{"compound": "LiMgFe4O8", "space_group": "F-43m", "method": "PBEsol", "remark": "not the ground state; doubtful: the run may have ended in a false, metastable or unconverged electronic or spin state", "density of states N(E) averaged over approximately E_F ± 0.4 eV [states/eV per atom]": 0.968, "spin polarization ratio near the Fermi energy [%]": -0.29, "largest local spin magnetic moment μ_spin [μB]": 3.060}